Simulation summary

formula	system	theory	remark	result
hexagonal GaN	(Sc(Ga)–V(Ga)) defect complex, charge -1, spin 1, about Cs symmetry, nucleus: Ga with 4 N at 1.88 to 1.97 Å, 3.85 Å from the atom with the most spin	DFT-HSE06	-	quadrupole coupling eQVzz/h of ⁶⁹Ga -24.6 MHz; field-gradient asymmetry η 0.04; net spin on the atom (in its Voronoi cell) -0.002 electrons; net s spin on the atom (in its PAW sphere) -0.001 electrons; net p spin on the atom (in its PAW sphere) -0.001 electrons
m-HfO₂	(Nb(Hf)–Zr(Hf)) defect complex, charge -1, spin 1, about C1 symmetry, nucleus: Hf with 7 O at 2.04 to 2.26 Å, 3.41 Å from the atom with the most spin	DFT-HSE06	-	net spin on the atom (in its Voronoi cell) 0.008 electrons; net d spin on the atom (in its PAW sphere) 0.007 electrons
amorphous indium gallium zinc oxide with an atomic ratio of In:Ga:Zn = 2:3:1	H atom (neighbours Ga at 1.65 Å (which has 3 O), In at 1.95 Å (5 O); nearest O at 2.58 and 2.62 Å) at an O vacancy with one H 3.0 Å away (charge 0; as H on metal; the missing O was bonded to 2 In, 1 Ga and 1 Zn; the metals nearest to the vacant site are In at 1.9 Å, In at 2.0 Å, In at 2.6 Å, In at 2.9 Å and In at 3.4 Å)	LAK on r²SCAN geometries	not checked against measurements; a learned potential made the glass; the structure isn't a minimum in HSE06; this form is never the stable one in HSE06	isotropic ¹H hyperfine coupling 14.1 MHz; principal ¹H hyperfine value (smallest in size) 12.5 MHz; principal ¹H hyperfine value (middle in size) 13.0 MHz; principal ¹H hyperfine value (largest in size) 16.8 MHz
amorphous indium gallium zinc oxide with an atomic ratio of In:Ga:Zn = 5:1:6	Zn atom (bonded to 4 O; 3.91 Å from the defect) at interstitial H (charge +1; as a hydroxyl; nearest metals Ga at 2.6 Å, In at 2.7 Å, In at 2.8 Å, In at 2.9 Å and Zn at 3.3 Å)	LAK on r²SCAN geometries	such values missed their lab check; a learned potential made the glass	quadrupole coupling C_Q of ⁶⁷Zn 19.7 MHz